## AlSiCN in Pmn21
r2SCAN results
calculated E_g (direct): 4.22 eV